crystal; space group; system; method; remark; result
C2Hf3S; P6_3/mmc, no. 194; -; DFT-r2SCAN; -; mean atomic volume 14 Å³/atom
Li4Nb2O5; Cmmm; -; DFT-r2SCAN; the magnetic order is undecided; net spin moment 0.0 μB/atom
copper indium ditelluride (CuInTe2); I-42d, no. 122; gap: HSE06; Meep, on r2SCAN+rVV10 with the gap of HSE06; -; "best focus (BF) difference between two pitches on the photomask 6.1 nm; photomask dense-line image contrast 94.6 %"
Ba4Mo3O10; I4/mmm, no. 139; -; DFT-r2SCAN; -; mean atomic volume 14 Å³/atom
Sc2Bi; P4/nmm; -; Meep, on r2SCAN; -; "wire-grid polarisation extinction ratio for 193 nm light 19.1 dB; TM transmittance of the wire-grid polarizer at 193 nm 32 %"
C2GaHf4; P6_3/mmc, no. 194; -; r2SCAN with the coupling to phonons; -; electronic heat capacity coefficient γel (r2SCAN functional) 6.42 mJ/(mol K²)
Ni8GeSi7; P-1; -; r2SCAN, at 300 K with vibrations; -; r2SCAN volume at 300 K including vibrational effects 12.21 Å³/atom
Mn2Fe4Ga2C; P4/mmm; -; DFT-r2SCAN; -; mean atomic volume 12 Å³/atom
chalcopyrite silver selenogallate; -; -; G0W0 from r2SCAN; -; "n-type Fermi surface complexity factor Nv*K* from G0W0 0.9; G0W0 electron effective mass along the lightest direction 0.11 m_e; electron effective mass m* from one-shot GW along the axis of largest mass 0.12 m_e; assured n-type complexity factor calculated with G0W0 0.9; assured G0W0 electron DOS effective mass 0.12 m_e"
In3Se4; P-3m1, no. 164; -; DFT-r2SCAN; -; ΔHf -0.7 eV per atom
INaNi2O6; R-3, no. 148; temperature: 300, mass of: Na, mass: 4.0; Boltzmann equation in r2SCAN+U, with Na's mass set to 4; without scattering by spins; "b-axis κL at 300 K (r2SCAN+U, phonon BTE, one element's mass altered) 18.79 W m-1 K-1; κL along c at 300 K (r2SCAN+U BTE, modified mass for one element) 0.99 W m-1 K-1"
Ba5O2Sb2; P4/mmm, no. 123; -; DFT-r2SCAN; -; mean atomic volume 34 Å³/atom